Calculated properties

| Crystal | Symmetry | Case | Method | Remark | Result |
|---|---|---|---|---|---|
| O vacancy in amorphous In–Ga–Zn–O with a cation ratio In:Ga:Zn of 4:2:3 | - | 168-atom supercell, sample 3 | r2SCAN + transition-state theory | a learned potential made the glass; not checked against measurements; corrected for the glass's own relaxation | log10 D (cm²/s) at 100 °C, q = +2 -19.7; log10 D (cm²/s) at 200 °C, q = +2 -15.5; log10 D (cm²/s) at 300 °C, q = +2 -12.8; log10 D (cm²/s) at 400 °C, q = +2 -11.0 |
| an extra N atom in amorphous Ta36Si14N50 | - | mean over cells, at the most stable site | DFT-r2SCAN | a learned potential made the glass | distance from N to the nearest host atom 1.74 Å; coordination number of N 4 |
| H⁻ formation from gaseous MnH(CO)3 by electron-induced ion-pair dissociation, leaving Mn(CO)3⁺ | - | - | r2SCAN-D4//ωB97X-D3(BJ) | not checked against measurements; a ground state's spin is unsure | thermochemical reaction threshold ΔE(0 K) 9.08 eV |
| amorphous InGaZnO4 with 6.9 OH per nm² | - | reaction O-H* + BCl3 → O-BCl2* + HCl (first ligand exchange), 1.16 nm² cell | r2SCAN+rVV10 | one patch of a glass that a learned potential made; other bonds change too | product bond length r(B–O) for the newly formed bond 1.31 Å |
| amorphous In-Zn oxide (In:Zn = 1:5) | - | Zn atom (bonded to 4 O at 1.92 to 2.02 Å), defect-free, quenched sample 1 | r2SCAN with semicore states | such values missed their lab check; a learned potential made the glass | ⁶⁷Zn quadrupolar coupling constant C_Q -18.2 MHz |
| amorphous SiO2 with 4.1 OH per nm² | - | reaction O-H* + SiHCl3 → O-SiCl3* + H2 (first ligand exchange), 1.45 nm² cell | HSE06-D3(BJ)//r2SCAN+rVV10 | r2SCAN+rVV10 missed its lab check on barriers; one patch of a glass that a learned potential made | barrier height ΔE‡ referenced to the adsorbed reactant state 1.37 eV; TS energy relative to isolated reactants 0.58 eV; backward activation energy from the adsorbed product complex 1.71 eV; overall kinetic barrier (largest E_later − E_earlier over all pairs of states, counting desorption) 1.37 eV |
| wurtzite AlN with In on 16.7% of the cation sites, with the dopants confined to every second basal plane | - | stress-free, Al40In8N48 cell | DFT-HSE06 | not checked against measurements | unit-cell dimension a 3.172 Å; unit-cell dimension along the c axis 5.107 Å |
| In2O3 (Ia-3) doped on In sites at an atomic ratio W/(W + In) = 6.25% (1.9×10²¹ cm⁻³) | - | uncharged dopants in a regular array, each next to 6 oxygen atoms, r2SCAN lattice as before doping, point symmetry 2 at the dopant, SOC ignored | HSE06 on r2SCAN geometries | not checked against measurements; another form is close in energy, and other methods may prefer it | rigid-band E_F − E_CBM of the pure host at equal electron concentration 1.708 eV; rigid-band density of states at the Fermi level of the undoped host at the same electron concentration 2.3e+21 per eV per cm³ |
| amorphous SiO2 with one OH group per six Si atoms (Si36O75H6 model) | - | reaction Si-O + HCl → Si-Cl + H-O of one molecule with one Si-O bond, one bond chosen for product stability, 1.61 Å long, coordination 4 O at the attacked Si and 2 Si at the leaving O, angle at that O 141° | transition-state theory on r2SCAN+rVV10 | not checked against measurements; the glass is a bond-switching model; may be several orders of magnitude too high; no tunnelling or back reaction | log10 rate coefficient (s⁻¹, molecule already at the bond, 25 °C) -10.1; common logarithm of the rate per bond in s⁻¹ at sorption equilibrium with 1 bar of gas at 25 °C -13.7 |
| Cu2O(100) with 5.6 bridging OH/nm² (model of native copper oxide) | - | bis(cyclopentadienyl)dimethylhafnium adsorbed, cell footprint 1.43 nm² | r2SCAN+rVV10 | - | change in surface dipole moment per simulation cell upon adsorption (positive when its positive end faces outward) 0.10 e Å; shift in the adsorption energy due to zero-point vibrations 0.01 eV; ΔS_ads (harmonic, 250 °C, 1 bar) -184 J/(mol K) |
| phosphorus-doped oxide (PSG) with 1 P per 8 Si (Si32P4O74 cell) | - | one H2O molecule, at the migration bottleneck of one glass model, inside a ring with 9 Si, 2 P and 11 O members, centred 1.54 Å from the nearest atom before gas insertion, tightest contact 1.61 Å from guest H to host O | r2SCAN on r2SCAN+rVV10 geometries | not checked against measurements; the glass is a bond-switching model | permeation activation energy E_P (maximum along the most favorable pathway through the glass, measured from the free gas) 0.41 eV; E_a for diffusion (highest transition state on the easiest route through the glass vs. the most stable site) 0.79 eV |
| reaction Mo((CH3)3CN)2Cl2* + Si(CH3)3* → Mo((CH3)3CN)2Cl* + SiCl(CH3)3* on Mo(110) | - | - | harmonic transition-state theory on RPBE//rev-vdW-DF2 | - | log10 of the forward reaction rate per site in s⁻¹ at unit coverages and 200 °C -5.1; log10 of the forward reaction rate per site in s⁻¹ at unit coverages and 300 °C -1.7; log10 of the forward reaction rate per site in s⁻¹ at unit coverages and 400 °C 0.7; log10(k_rev/s⁻¹) at 300 °C, per site at unit coverages 4.7 |
| bare NiSi(010) surface, indexed in Pnma with b as the shortest axis | - | MoCl5 adsorbed on a full inhibitor layer of aniline (bound by aniline → C6H6N* + H*; 2.7 per nm²), cell footprint 1.13 nm² | transition-state theory on optB88-vdW//r2SCAN+rVV10 | not checked against measurements; the slab has a lower form; with estimated vibrations | Arrhenius parameter E_a of molecular desorption at 400 °C 2.16 eV; log10(k_des/s⁻¹) for molecular desorption at 250 °C -3.3; log10(k_des/s⁻¹) for molecular desorption at 400 °C 1.4; log10(k_des/s⁻¹) for molecular desorption at 550 °C 4.3 |
| orthorhombic TaNiP2 | Pnma | after r2SCAN structural relaxation, unit cell with b < a < c | DFT-PBEsol | - | G/A (ballistic) across (001) 0.243 ×10¹⁵ S/m²; G/A (ballistic) across (100) 0.329 ×10¹⁵ S/m²; G/A (ballistic) across (010) 0.309 ×10¹⁵ S/m²; G/A (ballistic) across (110) 0.317 ×10¹⁵ S/m²; G/A (ballistic) across (101) 0.322 ×10¹⁵ S/m²; G/A (ballistic) across (011) 0.305 ×10¹⁵ S/m² |
| polar orthorhombic (Pca21) ZrO2 with Bi on 6.25% of the cation sites and compensating vacancies on 1.56% of the O sites | - | cell and ions relaxed to zero stress, single Zr30Bi2O63 SQS cell, single-domain state, 1 along the long axis, 3 along P measured from the fluorite phase | DFT (LDA) | not checked against measurements | d33 -3.2 pm/V; d31 -1.1 pm/V; d32 -3.3 pm/V; d15 -2.5 pm/V; d24 9.1 pm/V; substrate-clamped piezoelectric response d33,f along c -4.72 pm/V |
| amorphous InGaZnO_x (In/Ga/Zn molar ratio 1/3/2) | - | Ga atom (bonded to 4 O at 1.82 to 1.86 Å) (the 2nd highest in coupling of 3 such), quenched, defect-free, sample ID 7 | r2SCAN with semicore states | such values missed their lab check; a learned potential made the glass | ⁷¹Ga C_Q -13.8 MHz |
| orthorhombic disilicon dinitride oxide | Cmc21 | Fe on the Si site, charge 0, spin 2, about C1 symmetry, nucleus: Si with 1 O at 1.62 Å and 3 N at 1.70 to 1.73 Å, 3.11 Å from the atom with the most spin | DFT-HSE06 | - | Voronoi spin population of the atom 0.017 electrons; N_s↑ − N_s↓ in the atom's PAW sphere 0.002 electrons; integrated p spin density inside the atomic PAW sphere 0.005 electrons; integrated d spin density inside the atomic PAW sphere 0.006 electrons |
| SrTiO3/SrHfO3 superlattice (perovskite structure, (001) orientation) | - | 1 and 1 cation planes in turn, stress-free, space group Pc, pseudocubic axes a ≤ b | DFT (LDA) | not checked against measurements; its symmetry isn't settled; omits the quantum motion that keeps real SrTiO3 non-polar | mean polar off-centring of titanium along the a axis 0.085 Å; average polar displacement of Ti along b 0.085 Å; c component of the average Ti polar displacement 0.008 Å |
| OH-terminated amorphous Al2O3 (7.2 OH nm⁻²) | - | reaction [C2H5S2]* + MoO2Cl2 → Cl* + [C2H5S2]MoO2Cl at a full inhibitor layer of 1,2-ethanedithiol (bound by ethanedithiol + OH* → C2H5S2* + H2O; 2.7 per nm²), 1.11 nm² surface unit cell, gas-phase pressure of 10 Pa | transition-state theory on HSE06-D3(BJ)//r2SCAN+rVV10 | not checked against measurements; an unconfirmed saddle; one patch of a glass that a learned potential made; the slab has a lower form; with estimated vibrations | Arrhenius activation energy of the surface reaction starting from the adsorbed state at 400 °C 0.58 eV; log10 of the first-order rate constant for reaction of the adsorbed species, in s⁻¹, at 400 °C 8.9; log10 of the reaction probability at 400 °C -0.6 |
| solid Al(C12H22N3)(Me)2 (C12H22N3 has SMILES CN(C)Cc1ccc(CNC(C)(C)C)[n-]1) | - | molecular crystal, space group P21/c, 4 formula units per primitive cell | r2SCAN+rVV10//rev-vdW-DF2 | the same calculation in rev-vdW-DF2 missed its lab check on differences between like compounds | electronic sublimation energy (no vibrational corrections) 132.2 kJ mol⁻¹; molar enthalpy of sublimation at T = 298 K, taken as the electronic sublimation energy minus 2RT 127.3 kJ mol⁻¹ |
| gas-phase dissociative electron attachment e⁻ + SiF3(dmp) → SiF2(dmp) + F⁻ | - | dmp: 3-dimethylaminopropyl | r2SCAN-D4//ωB97X-D3(BJ) | not checked against measurements | thermochemical reaction threshold ΔE(0 K) 3.39 eV |
| Ga substituting for one Si atom at a depth of 1.4 Å in Si-terminated RhSi(011) (MnP structure) | - | c > a > b cell setting | RPBE on rescaled rev-vdW-DF2 geometries | the same calculation in rev-vdW-DF2 missed its lab check on pure metals | formation energy of substitutional Ga at the Si site relative to GaH3(g) − 3/2 H2(g) and Si(s) -0.35 eV; segregation energy relative to the equivalent site 4.2 Å below the surface (negative if this site is favored) 0.06 eV |
| Pca2_1 Hf0.5Zr0.5O2:Si with 6.25% Si on the cation sublattice and 3.12% uncompensated O vacancies on the O sublattice | - | cell and ions relaxed to zero stress, single Hf15Zr15Si2O62 SQS cell, single-domain state, 1 along the long axis, 3 along P measured from the fluorite phase | DFT-PBEsol | not checked against measurements; the polar phase is strongly distorted; uncertain, as one strain is very soft | d31 -3.4 pm/V; d32 -1.3 pm/V; d15 -4.4 pm/V; d24 11.2 pm/V |
| zinc-blende gallium monoarsenide | - | V_As-mediated P_As diffusion, path: the lowest for long-range travel, charge -1 | DFT-r2SCAN | a rival form or path lies close; this method missed its lab check | energy barrier to migration with the cell volume changed hydrostatically by -1.5% 2.451 eV; energy barrier to migration with the cell volume changed hydrostatically by +1.5% 2.314 eV; migration energy at -2% biaxial strain in the (001) plane for the most favorable orientation 2.514 eV; migration energy at +2% biaxial strain in the (001) plane for the most favorable orientation 2.196 eV; activation energy for migration in the most favorable orientation, uniaxially stressed along [110] to -1% strain 2.367 eV; activation energy for migration in the most favorable orientation, uniaxially stressed along [110] to +1% strain 2.315 eV |